Crystal & Case & Functional & Calculated VBM–CBM gap [eV] \\
\hline
2H-AlCuO₂ & +1.5% equibiaxial strain in (101̄0) & HSEsol & 3.27 \\